crystal, symmetry, system, method, remark, result
LaPd5, P6/mmm, "neutral Pd vacancy, site 2c at 1/3 2/3 0, Pd-rich", r2SCAN meta-GGA, -, defect formation energy 0.95 eV
MgZn7Se8, No. 216, "zinc-on-selenium antisite defect, at (0.63, 0.63, 0.63), Wyckoff 16e, for the growth condition that minimizes the defect's E_f", r2SCAN with HSE06 band edges, -, formation energy with Fermi level in mid gap 2.42 eV
LaSiBO5, P31, "F on O's site, site 3a at 0.55 0.4 0.67", r2SCAN with HSE06 band edges, further charges may be stable, emission width at 300 K (hole capture at charge -1) 0.86 eV
Sr3AuSn3, No. 12, "(20-1) facet, outermost layer Sr, subsurface Sr2Sn", r2SCAN meta-GGA, -, surface energy 0.47 J/m²
LaTiGe, No. 129, "neutral vacant lanthanum site, La-rich conditions", r2SCAN meta-GGA, -, unrelaxed formation energy 3.02 eV; change of net moment 1.8 μB
DyBi2O4I, No. 123, zirconium-on-dysprosium substitution, r2SCAN with HSE06 band edges, 4f levels left out, transition level above valence band (+1/0) 2.17 eV; transition level below conduction band (+1/0) 0.00 eV
GaAlSb2, No. 115, native antimony interstitial, r2SCAN+rVV10 with HSE06 band edges, further charges may be stable, transition level above valence band (0/-1) 0.58 eV; transition level below conduction band (0/-1) 0.52 eV
Mg2InPN4, No. 31, hydrogen at an interstitial site, DD-RSH-CAM, -, transition level above valence band (+1/-1) 3.33 eV; transition level below conduction band (+1/-1) 0.57 eV